Simulation summary

Compound & Case & Functional & Remark & Result \\
\hline
amorphous phase of In-Ga-Zn-O with 1:4:1 cation stoichiometry & Ga atom (bonded to 4 O at 1.82 to 1.94 Å), melt-quench model no. 8, without defects & DFT-r2SCAN & such values missed their lab check; a learned potential made the glass & ⁷¹Ga C_Q 21.4 MHz; ηQ 0.60 \\
amorphous Ga-Zn-O with Ga:Zn = 5:1 & Ga atom (bonded to 4 O; 3.01 Å from the defect) at an O vacancy with one H 3.9 Å away (charge -1; as H on metal; the missing O was bonded to 2 Ga and 2 Zn; the metals nearest to the vacant site are Ga at 1.4 Å, Ga at 1.7 Å, Ga at 2.1 Å, Ga at 3.0 Å and Ga at 3.6 Å) & DFT-r2SCAN & such values missed their lab check; a learned potential made the glass; metals trap two of the electrons & ⁷¹Ga C_Q -11.7 MHz; ηQ 0.62 \\
amorphous phase of In-Ga-Zn-O with 2:3:1 cation stoichiometry & Ga atom (bonded to 5 O at 1.88 to 1.99 Å), melt-quench model no. 5, without defects & DFT-r2SCAN & such values missed their lab check; a learned potential made the glass & ⁷¹Ga C_Q 19.4 MHz; ηQ 0.60 \\
amorphous Ga-Zn-O with Ga:Zn = 2:1 & Ga atom (bonded to 4 O at 1.86 to 1.90 Å), melt-quench model no. 8, without defects & DFT-r2SCAN & such values missed their lab check; a learned potential made the glass & ⁷¹Ga C_Q 18.2 MHz; ηQ 0.59 \\
amorphous In-Ga-O with In:Ga = 1:5 & Ga atom (bonded to 5 O; 3.87 Å from the defect) at interstitial H (charge -1; as H on metal; nearest metals Ga at 1.6 Å, In at 2.1 Å, Ga at 3.0 Å, Ga at 3.0 Å and Ga at 3.3 Å) & DFT-r2SCAN & such values missed their lab check; a learned potential made the glass; usually not the lowest form at this charge & ⁷¹Ga C_Q 13.5 MHz; ηQ 0.82 \\
amorphous In-Ga-O with In:Ga = 1:1 & Ga atom (neighbours O at 1.86, 1.87 and 1.90 Å; H at 1.61 Å; nearest metal Ga at 3.18 Å; 1.61 Å from the defect) at an O vacancy holding one H (charge +1; as H on metal; the missing O was bonded to 3 In and 1 Ga; nearest metals Ga at 1.9 Å, In at 2.3 Å, In at 2.6 Å, In at 2.7 Å and Ga at 3.6 Å) & DFT-r2SCAN & such values missed their lab check; a learned potential made the glass & ⁷¹Ga C_Q 13.5 MHz; ηQ 0.50 \\
amorphous In-Ga oxide (In:Ga = 1:2) & Ga atom (bonded to 5 O; 3.87 Å from the defect) at an O vacancy with one H 2.3 Å away (charge -1; as H on metal; the missing O was bonded to 1 In and 3 Ga; the metals nearest to the vacant site are Ga at 1.6 Å, Ga at 1.7 Å, Ga at 2.3 Å, In at 2.7 Å and Ga at 3.3 Å) & LAK on r2SCAN geometries & such values missed their lab check; a learned potential made the glass; metals trap two of the electrons, and in HSE06 such forms are almost never as stable as charge +1 & ⁷¹Ga C_Q 12.4 MHz \\
low-density non-crystalline InGaZnO4 (mass density 5.53 g/cm³) & Ga atom (bonded to 5 O; 2.34 Å from the defect) at interstitial H (charge +1; as a hydroxyl; nearest metals Ga at 2.3 Å, Zn at 2.4 Å, Zn at 2.5 Å, Zn at 2.5 Å and Ga at 2.9 Å) & LAK on r2SCAN geometries & such values missed their lab check; a learned potential made the glass & ⁷¹Ga C_Q 14.8 MHz \\